Simulation summary

Crystal  Case  Method  Remark  Result
Al at the coincidence interface of Cu(111) with Al-terminated wurtzite AlN(0001)  one solute per 0.72 nm² of interface, lattice-matched at 13:9 surface cells with a 13.9° twist, mismatch strain of -2.2% and -2.2% taken up by AlN  RPBE  not checked against measurements; an idealized interface, with no sites tried inside the AlN  min E_seg vs. substitutional solute in bulk Cu (E_seg < 0: segregation favored) 0.00 eV
Co at the Σ13 (431)[-111] symmetric tilt grain boundary in fcc Cu  1 solute atom per 0.98 nm²  RPBE  the same calculation in r2SCAN missed its lab check  min E_seg vs. substitutional solute in bulk Cu (E_seg < 0: segregation favored) 0.07 eV
Ag at the Cu(111)/α-quartz SiO2(0001) coincidence interface with O-terminated SiO2  one solute per 0.66 nm² of interface, lattice-matched at 4:1 surface cells with a 0° twist, mismatch strain of 2.8% and 2.8% taken up by SiO2  RPBE  not checked against measurements; an idealized interface, with no sites tried inside the SiO2  min E_seg vs. substitutional solute in bulk Cu (E_seg < 0: segregation favored) -0.23 eV
Ag at the coincidence interface of Cu(001) with TiN(001)  substituting on the most open Cu site, one solute atom per 0.83 nm², matched at 13:9 surface cells, rotated by 33.7°, TiN strained by 1.5% and 1.5%  DFT (r2SCAN)  not checked against measurements; an idealized interface, with no sites tried inside the TiN  energy change on moving the solute from a substitutional site in bulk Cu to the segregation site -0.59 eV
Ag at the Cu(111)/bcc Ta(110) coincidence interface  substituting on the most compressed Cu site, one solute atom per 0.78 nm², matched at 14:10 surface cells, rotated by 10.2°, Ta strained by 3.1% and -2.7%  DFT (r2SCAN)  not checked against measurements; an idealized interface, with no sites tried inside the Ta  energy change on moving the solute from a substitutional site in bulk Cu to the segregation site 0.10 eV
Pt at the Cu(111)/β-Si3N4(0001) coincidence interface  on the most open Cu position, 1 solute per 0.50 nm², 9:1 surface-cell ratio, 0° in-plane rotation, Si3N4 under -0.3% and -0.3% strain  DFT (r2SCAN)  not checked against measurements; an idealized interface, with no sites tried inside the Si3N4  energy change on moving the solute from a substitutional site in bulk Cu to the segregation site 0.07 eV
Ti segregant at the Ta-terminated Cu(111)/WC-type TaN(0001) coincidence interface  one solute per 0.66 nm² of interface, lattice-matched at 4:3 surface cells with a 30° twist, mismatch strain of -0.6% and -0.6% taken up by TaN  DFT (r2SCAN)  not checked against measurements; an idealized interface, with no sites tried inside the TaN  min E_seg vs. substitutional solute in bulk Cu (E_seg < 0: segregation favored) -0.35 eV
interfacial Zn in the coincidence cell of Cu(111) on Ta-terminated trigonal Ta2N(0001)  one solute per 0.72 nm² of interface, lattice-matched at 13:9 surface cells with a 13.9° twist, mismatch strain of -1.2% and -1.2% taken up by Ta2N  DFT (r2SCAN)  not checked against measurements; an idealized interface, with no sites tried inside the Ta2N  min E_seg vs. substitutional solute in bulk Cu (E_seg < 0: segregation favored) -0.05 eV
Mn at the coherent interface of Cu(111) with two sheets of h-BN  substituting on the most open Cu site, one solute atom per 0.66 nm², matched at 1:1 surface cells, rotated by 0°, BN strained by 0.7% and 0.7%  r2SCAN+rVV10  not checked against measurements; an idealized interface, with no sites tried inside the BN  energy change on moving the solute from a substitutional site in bulk Cu to the segregation site -0.09 eV
titanium at the coincidence-lattice interface between Cu(111) and the C-terminated (-1-1-1) face of cubic 3C-SiC  one solute per 0.72 nm² of interface, lattice-matched at 13:9 surface cells with a 13.9° twist, mismatch strain of -1.4% and -1.4% taken up by SiC  RPBE  not checked against measurements; an idealized interface, with no sites tried inside the SiC  min E_seg vs. substitutional solute in bulk Cu (E_seg < 0: segregation favored) -1.82 eV
Bi at the coincidence interface between Cu(111) and bilayer graphene  one solute per 0.66 nm² of interface, 12:13 surface-cell match, rotation angle 16.1°, graphene under -1.5% and -1.5% in-plane strain  r2SCAN+rVV10  not checked against measurements; an idealized interface, with no sites tried inside the graphene  min E_seg vs. substitutional solute in bulk Cu (E_seg < 0: segregation favored) -2.20 eV